First-principles data

Compound  Space group  Theory  Result
Os2BeAl  Fm-3m, No. 225  r²SCAN  depth of absorption at 30.4 nm by TDDFT 22.2 nm; depth of absorption at 58.4 nm by TDDFT 7.2 nm; reflectance at 30.4 nm by TDDFT 1.1 %; reflectance at 58.4 nm by TDDFT 33.9 %
Li2Mg2S3  R-3m  r²SCAN  depth of absorption at 30.4 nm by TDDFT 616.8 nm; depth of absorption at 58.4 nm by TDDFT 26.5 nm; reflectance at 30.4 nm by TDDFT 0.12 %; reflectance at 58.4 nm by TDDFT 6.5 %; depth of absorption at 30.4 nm over that at 58.4 nm 23.3
MgIr3B  Pm-3m  r²SCAN  depth of absorption at 30.4 nm by TDDFT 14.8 nm; depth of absorption at 58.4 nm by TDDFT 6.4 nm; reflectance at 30.4 nm by TDDFT 1.47 %; reflectance at 58.4 nm by TDDFT 19.7 %
Rb2WCl6  I4/mmm  LDA  depth of absorption at 30.4 nm by TDDFT 50.1 nm; depth of absorption at 58.4 nm by TDDFT 8.1 nm; reflectance at 30.4 nm by TDDFT 0.35 %; reflectance at 58.4 nm by TDDFT 12.3 %; depth of absorption at 30.4 nm over that at 58.4 nm 6.2
Mo3C2  Pmn21, No. 31  LDA  depth of absorption at 30.4 nm by TDDFT 7.5 nm; depth of absorption at 58.4 nm by TDDFT 5.8 nm; reflectance at 30.4 nm by TDDFT 2.56 %; reflectance at 58.4 nm by TDDFT 32.4 %
MgBe2Cl6  C2  LDA  depth of absorption at 30.4 nm by TDDFT 344.6 nm; depth of absorption at 58.4 nm by TDDFT 11.3 nm; reflectance at 30.4 nm by TDDFT 0.29 %; reflectance at 58.4 nm by TDDFT 9.0 %; depth of absorption at 30.4 nm over that at 58.4 nm 30.5
Pt2B  P63/mmc, No. 194  LDA  depth of absorption at 30.4 nm by TDDFT 10.2 nm; depth of absorption at 58.4 nm by TDDFT 4.8 nm; reflectance at 30.4 nm by TDDFT 2.86 %; reflectance at 58.4 nm by TDDFT 30.4 %
Rb2Se2S  Cmc21, No. 36  LDA  depth of absorption at 30.4 nm by TDDFT 74.3 nm; depth of absorption at 58.4 nm by TDDFT 11.2 nm; reflectance at 30.4 nm by TDDFT 0.37 %; reflectance at 58.4 nm by TDDFT 6.4 %; depth of absorption at 30.4 nm over that at 58.4 nm 6.6
silicon diphosphide (SiP2)  P-3m1, No. 164  LDA  depth of absorption at 30.4 nm by TDDFT 253.2 nm; depth of absorption at 58.4 nm by TDDFT 22.5 nm; reflectance at 30.4 nm by TDDFT 0.40 %; reflectance at 58.4 nm by TDDFT 21.0 %; depth of absorption at 30.4 nm over that at 58.4 nm 11.3
strontium pernitride (SrN2)  I4/mmm, No. 139  r²SCAN  depth of absorption at 30.4 nm by TDDFT 16.0 nm; depth of absorption at 58.4 nm by TDDFT 12.9 nm; reflectance at 30.4 nm by TDDFT 2.16 %; reflectance at 58.4 nm by TDDFT 3.3 %
Tc3B4C  P63/mmc, No. 194  LDA  depth of absorption at 30.4 nm by TDDFT 20.8 nm; depth of absorption at 58.4 nm by TDDFT 5.3 nm; reflectance at 30.4 nm by TDDFT 0.57 %; reflectance at 58.4 nm by TDDFT 38.0 %
TiAu4  I4/m, No. 87  LDA  depth of absorption at 30.4 nm by TDDFT 7.1 nm; depth of absorption at 58.4 nm by TDDFT 5.5 nm; reflectance at 30.4 nm by TDDFT 3.3 %; reflectance at 58.4 nm by TDDFT 16.6 %
LiHCl2  Fdd2  LDA  depth of absorption at 30.4 nm by TDDFT 441.5 nm; depth of absorption at 58.4 nm by TDDFT 14.0 nm; reflectance at 30.4 nm by TDDFT 0.19 %; reflectance at 58.4 nm by TDDFT 6.6 %; depth of absorption at 30.4 nm over that at 58.4 nm 31.5
hydrogen chloride (HCl)  Cmc21, No. 36  LDA  depth of absorption at 30.4 nm by TDDFT 353.4 nm; depth of absorption at 58.4 nm by TDDFT 12.8 nm; reflectance at 30.4 nm by TDDFT 0.23 %; reflectance at 58.4 nm by TDDFT 6.0 %; depth of absorption at 30.4 nm over that at 58.4 nm 27.6
europium(II) carbodiimide (EuCN2)  Pnma, No. 62  r²SCAN  depth of absorption at 30.4 nm by TDDFT 19.5 nm; depth of absorption at 58.4 nm by TDDFT 16.8 nm; reflectance at 30.4 nm by TDDFT 1.27 %; reflectance at 58.4 nm by TDDFT 1.9 %
eta-Hf3N2  R-3m  LDA  depth of absorption at 30.4 nm by TDDFT 5.6 nm; depth of absorption at 58.4 nm by TDDFT 10.1 nm; reflectance at 30.4 nm by TDDFT 4.6 %; reflectance at 58.4 nm by TDDFT 14.8 %
NpTcB4  Cmmm, No. 65  LDA  depth of absorption at 30.4 nm by TDDFT 17.7 nm; depth of absorption at 58.4 nm by TDDFT 7.8 nm; reflectance at 30.4 nm by TDDFT 1.56 %; reflectance at 58.4 nm by TDDFT 18.9 %
K2SCl6  Fm-3m, No. 225  LDA  depth of absorption at 30.4 nm by TDDFT 94.3 nm; depth of absorption at 58.4 nm by TDDFT 9.2 nm; reflectance at 30.4 nm by TDDFT 0.54 %; reflectance at 58.4 nm by TDDFT 8.4 %; depth of absorption at 30.4 nm over that at 58.4 nm 10.2
TcRhSi2  P21, No. 4  LDA  depth of absorption at 30.4 nm by TDDFT 16.9 nm; depth of absorption at 58.4 nm by TDDFT 8.4 nm; reflectance at 30.4 nm by TDDFT 0.82 %; reflectance at 58.4 nm by TDDFT 29.4 %
Li2BeCl4  I-42m, No. 121  LDA  depth of absorption at 30.4 nm by TDDFT 406.2 nm; depth of absorption at 58.4 nm by TDDFT 14.0 nm; reflectance at 30.4 nm by TDDFT 0.22 %; reflectance at 58.4 nm by TDDFT 6.6 %; depth of absorption at 30.4 nm over that at 58.4 nm 28.9
lithium chloride (LiCl)  P63mc, No. 186  LDA  depth of absorption at 30.4 nm by TDDFT 592.2 nm; depth of absorption at 58.4 nm by TDDFT 15.2 nm; reflectance at 30.4 nm by TDDFT 0.16 %; reflectance at 58.4 nm by TDDFT 5.4 %; depth of absorption at 30.4 nm over that at 58.4 nm 39.0
TaMoBC  Cmcm, No. 63  LDA  depth of absorption at 30.4 nm by TDDFT 7.5 nm; depth of absorption at 58.4 nm by TDDFT 6.1 nm; reflectance at 30.4 nm by TDDFT 2.68 %; reflectance at 58.4 nm by TDDFT 32.1 %
LiMoIr6  P4/mmm, No. 123  r²SCAN  depth of absorption at 30.4 nm by TDDFT 11.9 nm; depth of absorption at 58.4 nm by TDDFT 4.1 nm; reflectance at 30.4 nm by TDDFT 2.0 %; reflectance at 58.4 nm by TDDFT 30.0 %
NbRu3B  Pm-3m  r²SCAN  depth of absorption at 30.4 nm by TDDFT 9.0 nm; depth of absorption at 58.4 nm by TDDFT 5.2 nm; reflectance at 30.4 nm by TDDFT 3.2 %; reflectance at 58.4 nm by TDDFT 34.2 %